{"compound": "ZrMg2", "space_group": "Cmcm", "method": "r²SCAN", "n(Zr 4d) per atom summed over filled states": 3.5, "occupied Zr 4d band center relative to the Fermi level [eV]": -1.39}
{"compound": "Al9Mn3Ge", "space_group": "P63/mmc", "method": "r²SCAN", "n(Mn 3d) per atom summed over filled states": 6.1, "occupied Mn 3d band center relative to the Fermi level [eV]": -2.21, "n(Al 3p) per atom summed over filled states": 2.2, "occupied Al 3p band center relative to the Fermi level [eV]": -4.26, "n(Ge 4s) per atom summed over filled states": 1.3, "occupied Ge 4s band center relative to the Fermi level [eV]": -10.03}
{"compound": "Ag5Br5Cl2", "space_group": "P-1", "method": "r2SCAN+rVV10", "n(Ag 4d) per atom summed over filled states": 9.8, "occupied Ag 4d band center relative to the Fermi level [eV]": -2.88, "n(Br 4p) per atom summed over filled states": 5.4, "occupied Br 4p band center relative to the Fermi level [eV]": -2.76, "n(Cl 3p) per atom summed over filled states": 5.6, "occupied Cl 3p band center relative to the Fermi level [eV]": -2.63}
{"compound": "Rb2K6Hg3O", "space_group": "C2/m", "method": "r²SCAN", "n(O 2p) per atom summed over filled states": 5.4, "occupied O 2p band center relative to the Fermi level [eV]": -2.02}
{"compound": "Nd3Si2S8I", "space_group": "C2/c", "method": "r²SCAN", "n(Nd 5d) per atom summed over filled states": 1.7, "n(Si 3p) per atom summed over filled states": 2.2, "n(S 3p) per atom summed over filled states": 4.7, "band center ε_3p − E_VBM of occupied S states [eV]": -2.20, "n(I 5p) per atom summed over filled states": 5.3, "band center ε_5p − E_VBM of occupied I states [eV]": -1.15}
{"compound": "cubic Laves phase Al2U", "method": "r²SCAN", "n(U 6d) per atom summed over filled states": 2.8, "occupied U 6d band center relative to the Fermi level [eV]": -2.32, "n(U 5f) per atom summed over filled states": 3.0, "occupied U 5f band center relative to the Fermi level [eV]": -0.37, "n(Al 3p) per atom summed over filled states": 1.9, "occupied Al 3p band center relative to the Fermi level [eV]": -3.09}
{"compound": "GaMnMoC", "space_group": "P63mc", "method": "r²SCAN", "n(Ga 4p) per atom summed over filled states": 2.2, "occupied Ga 4p band center relative to the Fermi level [eV]": -3.89, "n(C 2p) per atom summed over filled states": 3.2, "occupied C 2p band center relative to the Fermi level [eV]": -5.58}
{"compound": "MgRb2GeTe4", "space_group": "I-42m", "method": "r2SCAN+rVV10", "n(Rb 4p) per atom summed over filled states": 6.0, "band center ε_4p − E_VBM of occupied Rb states [eV]": -10.87, "n(Ge 4s) per atom summed over filled states": 1.4, "band center ε_4s − E_VBM of occupied Ge states [eV]": -8.66, "n(Ge 4p) per atom summed over filled states": 2.5, "n(Te 5s) per atom summed over filled states": 1.8}
{"compound": "InNiPt2", "space_group": "I4/mmm", "method": "r²SCAN", "n(Pt 5d) per atom summed over filled states": 9.1, "occupied Pt 5d band center relative to the Fermi level [eV]": -3.43, "n(Ni 3d) per atom summed over filled states": 8.8, "occupied Ni 3d band center relative to the Fermi level [eV]": -1.81, "n(In 5s) per atom summed over filled states": 1.2, "occupied In 5s band center relative to the Fermi level [eV]": -6.91}
{"compound": "Tl2MoOF5", "space_group": "I4mm", "method": "r2SCAN+U+rVV10", "n(O 2p) per atom summed over filled states": 4.5, "band center ε_2p − E_VBM of occupied O states [eV]": -3.38, "n(F 2p) per atom summed over filled states": 5.5, "band center ε_2p − E_VBM of occupied F states [eV]": -3.91}
{"compound": "Hf2Pt4Zn3", "space_group": "C2/m", "method": "r²SCAN", "n(Hf 5d) per atom summed over filled states": 3.3, "occupied Hf 5d band center relative to the Fermi level [eV]": -3.60, "n(Pt 5d) per atom summed over filled states": 9.0, "occupied Pt 5d band center relative to the Fermi level [eV]": -4.11, "n(Zn 3d) per atom summed over filled states": 9.9, "occupied Zn 3d band center relative to the Fermi level [eV]": -7.90}
{"compound": "RhTiCa", "space_group": "P4/nmm", "method": "r²SCAN", "n(Ti 3d) per atom summed over filled states": 2.9, "occupied Ti 3d band center relative to the Fermi level [eV]": -2.15, "n(Rh 4d) per atom summed over filled states": 8.5, "occupied Rh 4d band center relative to the Fermi level [eV]": -3.01}
{"compound": "AgPd6Ba2Sb", "space_group": "C2/m", "method": "r²SCAN", "n(Ba 5p) per atom summed over filled states": 6.0, "occupied Ba 5p band center relative to the Fermi level [eV]": -13.48, "n(Pd 4d) per atom summed over filled states": 9.5, "occupied Pd 4d band center relative to the Fermi level [eV]": -2.52, "n(Ag 4d) per atom summed over filled states": 9.8, "occupied Ag 4d band center relative to the Fermi level [eV]": -4.56}
{"compound": "Ru5Ti4Ge", "space_group": "P4/mmm", "method": "r²SCAN", "n(Ti 3d) per atom summed over filled states": 2.7, "occupied Ti 3d band center relative to the Fermi level [eV]": -2.82, "n(Ru 4d) per atom summed over filled states": 7.4, "occupied Ru 4d band center relative to the Fermi level [eV]": -3.07, "n(Ge 4s) per atom summed over filled states": 1.3, "occupied Ge 4s band center relative to the Fermi level [eV]": -10.34}
{"compound": "IrK4O5", "space_group": "I4", "method": "r²SCAN", "n(K 3p) per atom summed over filled states": 5.9, "band center ε_3p − E_VBM of occupied K states [eV]": -13.08, "n(Ir 5d) per atom summed over filled states": 6.1, "band center ε_5d − E_VBM of occupied Ir states [eV]": -4.95, "n(O 2p) per atom summed over filled states": 5.0, "band center ε_2p − E_VBM of occupied O states [eV]": -2.64}
{"compound": "SnAlAu3Ca", "space_group": "C2/c", "method": "r²SCAN", "n(Sn 5p) per atom summed over filled states": 3.0, "occupied Sn 5p band center relative to the Fermi level [eV]": -2.98}
{"compound": "Al11PdLa", "space_group": "C2/m", "method": "r²SCAN", "n(La 5d) per atom summed over filled states": 2.4, "occupied La 5d band center relative to the Fermi level [eV]": -2.74, "n(La 4f) per atom summed over filled states": 0.2, "occupied La 4f band center relative to the Fermi level [eV]": -1.14, "n(Pd 4d) per atom summed over filled states": 9.3, "occupied Pd 4d band center relative to the Fermi level [eV]": -4.62}
{"compound": "Sn3Bi2Te2S4", "space_group": "R-3m", "method": "r2SCAN+rVV10", "n(Bi 6s) per atom summed over filled states": 2.0, "band center ε_6s − E_VBM of occupied Bi states [eV]": -11.10, "n(Bi 6p) per atom summed over filled states": 2.5, "n(Sn 5s) per atom summed over filled states": 1.9, "band center ε_5s − E_VBM of occupied Sn states [eV]": -5.98, "n(Sn 5p) per atom summed over filled states": 1.6}
{"compound": "AlZnCo2", "space_group": "P4/mmm", "method": "r²SCAN", "n(Co 3d) per atom summed over filled states": 8.1, "occupied Co 3d band center relative to the Fermi level [eV]": -1.62, "n(Zn 3d) per atom summed over filled states": 9.9, "occupied Zn 3d band center relative to the Fermi level [eV]": -7.16, "n(Al 3p) per atom summed over filled states": 2.5, "occupied Al 3p band center relative to the Fermi level [eV]": -4.08}
{"compound": "WSrF5", "space_group": "C2/c", "method": "r2SCAN+U", "n(W 5d) per atom summed over filled states": 3.8, "band center ε_5d − E_VBM of occupied W states [eV]": -2.62, "n(F 2p) per atom summed over filled states": 5.7, "band center ε_2p − E_VBM of occupied F states [eV]": -5.16}
{"compound": "FeCu5", "space_group": "C2/m", "method": "r²SCAN", "n(Fe 3d) per atom summed over filled states": 6.7, "occupied Fe 3d band center relative to the Fermi level [eV]": -3.01, "n(Cu 3d) per atom summed over filled states": 9.8, "occupied Cu 3d band center relative to the Fermi level [eV]": -3.11}
{"compound": "C7H14N4OS", "space_group": "P-1", "method": "r2SCAN+rVV10", "n(C 2p) per atom summed over filled states": 2.8, "band center ε_2p − E_VBM of occupied C states [eV]": -5.24, "n(H 1s) per atom summed over filled states": 0.6, "band center ε_1s − E_VBM of occupied H states [eV]": -5.61, "n(O 2p) per atom summed over filled states": 4.5, "band center ε_2p − E_VBM of occupied O states [eV]": -4.93}
{"compound": "ordered Ba0.5Sr0.5RuGe", "space_group": "P4mm", "method": "r²SCAN", "n(Ba 5p) per atom summed over filled states": 5.9, "occupied Ba 5p band center relative to the Fermi level [eV]": -13.88, "n(Ru 4d) per atom summed over filled states": 7.7, "occupied Ru 4d band center relative to the Fermi level [eV]": -2.06, "n(Ge 4s) per atom summed over filled states": 1.5, "occupied Ge 4s band center relative to the Fermi level [eV]": -8.84}
{"compound": "SnGaZn2Sr", "space_group": "I4mm", "method": "r²SCAN", "n(Zn 3d) per atom summed over filled states": 10, "occupied Zn 3d band center relative to the Fermi level [eV]": -7.59, "n(Ga 4s) per atom summed over filled states": 1.5, "occupied Ga 4s band center relative to the Fermi level [eV]": -6.59, "n(Ga 4p) per atom summed over filled states": 3.2, "occupied Ga 4p band center relative to the Fermi level [eV]": -2.63}